Calculated properties

Compound	System	Functional	Remark	Result
clean monoclinic WO3(001)	ordered monolayer of the thiol C8H18S (R-SH → RS* + H*, R = octyl, H* on a surface anion), areal density 3.69 nm⁻², 2-molecule supercell	BEEF-vdW on rev-vdW-DF2 geometries	not checked against measurements; protons moved, so the layer isn't quite the equation's product	monolayer formation energy per molecule from the uncoated substrate and the vapor (negative values favorable) -1.05 eV
silanol-terminated alpha-quartz SiO2(0001) (9.7 OH nm⁻², all geminal)	ordered monolayer of the silanetriol C12H12O3Si (O-H* + R-Si(OH)3 → O-Si(OH)2R* + H2O, R = biphenyl-4-yl), areal density 3.25 nm⁻², 2-molecule supercell	optB88-vdW on rev-vdW-DF2 geometries	not checked against measurements; the silanes aren't cross-linked	monolayer formation energy per molecule from the uncoated substrate and the vapor (negative values favorable) -1.39 eV
bare W(110) surface	ordered monolayer of the phosphonic acid C12H27O3P (R-PO(OH)2 → RPO3* + H2, R = dodecyl), areal density 3.54 nm⁻², 1-molecule supercell	rev-vdW-DF2	not checked against measurements	monolayer formation energy per molecule from the uncoated substrate and the vapor (negative values favorable) -4.25 eV; areal reaction energy ΔE/A (uncoated surface and gas as reference, ΔE < 0 favorable) -15.0 eV/nm²; surface work function prior to functionalisation 5.07 eV
clean monoclinic HfO2(-111)	ordered monolayer of the phosphonic acid C8H19O3P (R-PO(OH)2 → RPO3H* + H*, R = octyl, H* on a surface anion), areal density 2.29 nm⁻², 1-molecule supercell	optB88-vdW on rev-vdW-DF2 geometries	not checked against measurements; protons moved, so the layer isn't quite the equation's product	monolayer formation energy per molecule from the uncoated substrate and the vapor (negative values favorable) -4.41 eV
bare rutile TiO2(110)	ordered monolayer of the thiol C4H10S (R-SH → RS* + H*, R = butyl, H* on a surface anion), 3.49 molecules per nm², 2 per cell	BEEF-vdW on rev-vdW-DF2 geometries	not checked against measurements; sensitive to the slab's thickness; protons moved, so the layer isn't quite the equation's product	monolayer formation energy per molecule from the uncoated substrate and the vapor (negative values favorable) -0.73 eV
bare Ru(0001) surface	ordered monolayer of the phosphonic acid C11H25O3P (R-PO(OH)2 → RPO3H* + ½ H2, R = undecyl), areal density 4.54 nm⁻², 2-molecule supercell	BEEF-vdW on rev-vdW-DF2 geometries	not checked against measurements	monolayer formation energy per molecule from the uncoated substrate and the vapor (negative values favorable) -2.07 eV; surface work function prior to functionalisation 5.23 eV
bare monoclinic ZrO2(-111)	ordered monolayer of the phosphonic acid C4H11O3P (R-PO(OH)2 → RPO3H* + H*, R = butyl, H* on a surface anion), 2.25 molecules per nm², 1 per cell	optB88-vdW on rev-vdW-DF2 geometries	not checked against measurements; protons moved, so the layer isn't quite the equation's product	monolayer formation energy per molecule from the uncoated substrate and the vapor (negative values favorable) -4.01 eV
clean TiN(100) surface	ordered monolayer of the thiol C12H10S (R-SH → RS* + ½ H2, R = biphenyl-4-yl), areal density 3.74 nm⁻², 1-molecule supercell	r2SCAN+rVV10 on rev-vdW-DF2 geometries	not checked against measurements	monolayer formation energy per molecule from the uncoated substrate and the vapor (negative values favorable) -2.07 eV; surface work function prior to functionalisation 2.79 eV
clean Cu2O(111) surface	ordered monolayer of the phosphonic acid C11H25O3P (R-PO(OH)2 → RPO3H* + H*, R = undecyl, H* on a surface anion), areal density 3.23 nm⁻², 1-molecule supercell	BEEF-vdW on rev-vdW-DF2 geometries	not checked against measurements; a non-stoichiometric surface may be more stable; includes a rearrangement of the surface	monolayer formation energy per molecule from the uncoated substrate and the vapor (negative values favorable) -2.71 eV
bare Ag(111) surface	ordered monolayer of the thiol C12H10S (R-SH → RS* + ½ H2, R = biphenyl-4-yl), areal density 3.97 nm⁻², 2-molecule supercell	rev-vdW-DF2	not checked against measurements; without the metal adatoms that real thiolates bind	monolayer formation energy per molecule from the uncoated substrate and the vapor (negative values favorable) -1.36 eV; areal reaction energy ΔE/A (uncoated surface and gas as reference, ΔE < 0 favorable) -5.4 eV/nm²
bare Co(0001) surface	ordered monolayer of the phosphonic acid C8H19O3P (R-PO(OH)2 → RPO3H* + ½ H2, R = octyl), areal density 3.81 nm⁻², 1-molecule supercell	r2SCAN+rVV10 on rev-vdW-DF2 geometries	not checked against measurements	monolayer formation energy per molecule from the uncoated substrate and the vapor (negative values favorable) -2.47 eV; surface work function prior to functionalisation 5.12 eV
bare Cu(111)	ordered monolayer of the phosphonic acid C6H7O3P (R-PO(OH)2 → RPO3* + H2, R = phenyl), 4.55 molecules per nm², 2 per cell	optB88-vdW on rev-vdW-DF2 geometries	not checked against measurements	monolayer formation energy per molecule from the uncoated substrate and the vapor (negative values favorable) -1.38 eV
bare (0001) surface of α-Al2O3	ordered monolayer of the thiol C12H26S (R-SH → RS* + H*, R = dodecyl, H* on a surface anion), areal density 2.56 nm⁻², 1-molecule supercell	BEEF-vdW on rev-vdW-DF2 geometries	not checked against measurements	monolayer formation energy per molecule from the uncoated substrate and the vapor (negative values favorable) -2.01 eV
bare Mo(110)	ordered monolayer of the phosphonic acid C12H24F3O3P (R-PO(OH)2 → RPO3H* + ½ H2, R = 12,12,12-trifluorododecyl), 4.09 molecules per nm², 2 per cell	BEEF-vdW on rev-vdW-DF2 geometries	not checked against measurements	monolayer formation energy per molecule from the uncoated substrate and the vapor (negative values favorable) -2.96 eV; surface work function prior to functionalisation 4.80 eV
bare Rh(111)	ordered monolayer of the thiol C8H18S (R-SH → RS* + ½ H2, R = octyl), 4.02 molecules per nm², 1 per cell	optB88-vdW on rev-vdW-DF2 geometries	not checked against measurements	monolayer formation energy per molecule from the uncoated substrate and the vapor (negative values favorable) -2.83 eV